Simulation summary

Task: estimate the PBEsol result for SnLi$_2$K$_2$Te$_4$ in Fmm2 (remark: doubtful).
Answer: average high-frequency dielectric constant 6.920 and long-wavelength index of refraction (isotropic average) 2.631

Q: What does PET-MAD-S 1.6 (machine-learned potential) give for Al$_3$MoSc$_4$ in I4/mmm?
A: The Hill shear modulus is 53.34 GPa, the Young's modulus E in the Hill approximation is 132.9 GPa, the single-crystal elastic constant C11 is 173.7 GPa, the single-crystal elastic constant C12 is 17.64 GPa, the single-crystal elastic constant C13 is 67.51 GPa and the single-crystal elastic constant C33 is 132.8 GPa.

Task: estimate the r²SCAN result for a (110)-oriented ZnScMg$_2$ surface in P4mm (4.4 Å film).
Answer: density of electronic states g(E) within roughly 0.2 eV on either side of the Fermi level 0.714 states/eV per atom

Q: What does LDA give for a sheet of In2TeS in R3m (3 layers) (remark: doubtful)?
A: The EA is 5.79 eV.

Task: estimate the r²SCAN result for Al$_6$Pt$_2$TiTa$_3$ in P3m1.
Answer: average volume per atom 15.4 Å³ per atom

Task: estimate the r²SCAN result for Rh$_2$Ir$_3$ in I4/mmm.
Answer: cell parameter a 2.704 Å, length of lattice vector c 19.16 Å, crystallographic density D$_x$ 18.55 g/cm3, avg. NN distance r$_{NN}$ 2.694 Å and minimum nearest-neighbour distance 2.686 Å

Task: estimate the PBEsol result for CuSc$_6$TeSe in P$\bar{6}$.
Answer: formation enthalpy -0.73 eV/atom

Task: estimate the SevenNet-l3i5 (machine-learned potential) result for the (10-10) surface of Y3AuAl3Si2 in P-62m (6.0 Å film).
Answer: surface formation energy 1.18 J/m2

Task: estimate the r²SCAN result for the (110) surface of FeCoGaSi in F-43m (5.9 Å film) (remark: doubtful: the cells may be in different spin or electronic states, so their differences needn't come from the stated change).
Answer: density of electronic states g(E) within roughly 0.2 eV on either side of the Fermi level 0.704 states/eV per atom

Task: estimate the r²SCAN result for a neutral O vacancy in HCoO2 in R-3m (64-atom cell) (remark: doubtful: a label or description may not fit the structure that was computed).
Answer: average nearest-neighbor outward relaxation at the defect site 0.191 Å

Q: What does r²SCAN give for AgRhLa$_2$Mg$_4$ in Amm2?
A: The cell parameter a is 8.213 Å, the length of lattice vector b is 4.529 Å and the length of lattice vector c is 10.45 Å.

Task: estimate the r2SCAN+D3(BJ)-ATM result for neutral V$_\text{La}$ in a sheet of TlLaI (24-atom cell) (remark: doubtful).
Answer: electron work function 4.18 eV

Q: What does r²SCAN give for Mn substituting for In in InSnBr3 in R3c (1 in 6)?
A: The total spin moment per cell is 4.002 μ_B and the highest spin moment of any atom is 4.464 μ_B.

Q: What does MACE-MPA-0 (machine-learned potential) give for RhMn$_4$La$_2$B$_4$ in Fmmm?
A: The shear sound speed (polycrystalline) is 2.585 km/s and the Θ$_D$ (elastic) is 363.5 K.

Task: estimate the r2SCAN+rVV10 result for neutral V$_\text{Pd}$ (site 3 of 4) in Ga$_2$Pd$_9$Mn in P4/mmm (48-atom cell) (remark: not the ground state).
Answer: density of electronic states g(E) within roughly 0.4 eV on either side of the Fermi level 0.719 states/eV per atom, degree of spin polarisation around E$_F$ -1.57 % and highest spin moment of any atom 4.220 μ_B

Task: estimate the HSE06 result for a (100)-oriented film of Ir$_8$Fe$_3$ (about 8 Å thick ({510} on the underlying cubic axes), with Pt for the outermost Ir).
Answer: density of electronic states g(E) within roughly 0.2 eV on either side of the Fermi level 0.545 states/eV per atom, degree of spin polarisation around E$_F$ -4.58 % and highest spin moment of any atom 3.648 μ_B

Task: estimate the r2SCAN+D4 result for a (010)-oriented Sr$_4$BaO$_5$ surface in C2/m (7.3 Å film).
Answer: theoretical smallest direct gap 2.197 eV

Q: What does r²SCAN give for the (101) surface of Cr2CoB2 in P4/mbm (5.2 Å film)?
A: The magnetization M is 1.02 μB per atom.

Q: What does rev-vdW-DF2 give for neutral v$_\text{Ti}$ (site 3 of 4) in V$_3$TaTi$_4$Si$_8$ in Pmm2 (32-atom cell)?
A: The density of electronic states g(E) within roughly 0.4 eV on either side of the Fermi level is 0.659 states/eV per atom.

Q: What does r²SCAN give for In$_3$Rh$_3$Nb$_3$LiNa$_2$ in Imm2?
A: The Hill shear modulus is 59.65 GPa, the Young's modulus E in the Hill approximation is 156.1 GPa, the ΔE$_{mix}$ vs. F$\bar{4}$3m LiNbRhIn and F$\bar{4}$3m NaNbRhIn is 4.602 meV atom⁻¹, the Voigt-Reuss-Hill Poisson ratio ν$_{VRH}$ is 0.308, the isotropic aggregate V$_P$ is 5.122 km/s and the shear sound speed (polycrystalline) is 2.696 km/s.

Task: estimate the r²SCAN result for neutral Au$_\text{V}$ in AuPt$_9$V$_2$ in P4/mmm (24-atom cell) (remark: doubtful).
Answer: density of electronic states g(E) within roughly 0.4 eV on either side of the Fermi level 0.919 states/eV per atom, degree of spin polarisation around E$_F$ 6.72 %, total spin moment per cell 1.011 μ_B and highest spin moment of any atom 1.349 μ_B

Q: What does HISS give for the (11-20) surface of BeHfSi in P63/mmc (5.5 Å film)?
A: The theoretical E$_g$ is 0.00 eV.

Task: estimate the HSE06 result for a (110)-oriented film of Cu$_4$Pd$_4$Mn (about 11 Å thick (on the ordered crystal's own axes)).
Answer: theoretical E$_g$ 0.00 eV

Q: What does PBEsol give for Ga substituting for Cu in FrCuF3 in I4/mcm (1 in 6)?
A: The substitution energy E$_{sub}$ is -3.48 eV.

Task: estimate the r2SCAN+D3(BJ)-ATM result for InGa2TeSe2 in Cm.
Answer: formation enthalpy -0.56 eV/atom

Q: What does rev-vdW-DF2 give for Sn$_\text{Nb}$ in a sheet of Nb$_2$PdTe$_6$ (1 in 6)?
A: The electron work function is 4.77 eV.

Q: What does PBEsol give for Ge$_\text{Al}$ (next to 3 Ag, 5 Al and 5 Cu) in Al$_5$Cu$_2$Ag in Cm (1 in 15)?
A: The substitution energy E$_{sub}$ is 0.56 eV.

Q: What does HSE06 give for Tl$_\text{Sn}$ in rocksalt SnSe (1 in 16) (remark: doubtful: it includes the strain energy of another functional's geometry)?
A: The substitution energy E$_{sub}$ is 0.05 eV.

Task: estimate the PBEsol result for Cu$_2$Co$_5$ in P3m1.
Answer: formation enthalpy 0.06 eV/atom

Task: estimate the SOGGA11 result for neutral V$_\text{Zn}$ (site 3 of 4) in Zn$_4$Mg$_3$S$_2$Se$_5$ in R3m (42-atom cell, from the pure elements) (remark: doubtful: it includes the strain energy of another functional's geometry).
Answer: defect formation enthalpy ΔH$_f$ 3.63 eV

Task: estimate the r²SCAN result for neutral Na$_\text{Sr}$ in PbSrNa$_2$Cl$_6$ in R3 (40-atom cell).
Answer: average nearest-neighbor outward relaxation at the defect site -0.029 Å and maximum host-atom displacement 0.200 Å

Task: estimate the HSE06 result for the (110) surface of PtAg5 in P4/mmm (4.0 Å film) (remark: doubtful: it includes the strain energy of another functional's geometry).
Answer: surface formation energy 1.05 J/m2